a-SnO₂, reaction Sn-O + HCl → Sn-Cl + H-O of one molecule with one Sn-O bond, at one 1.97 Å Sn–O bond picked for a low product, with the attacked Sn bonded to 5 O, and the leaving O to 2 Sn at 142° to the bond, before the molecule arrives by r²SCAN+rVV10 (remark: a learned potential made the glass) => q_Bader(attacked Sn) 2.50 e, Bader charge of the leaving oxygen -1.26 e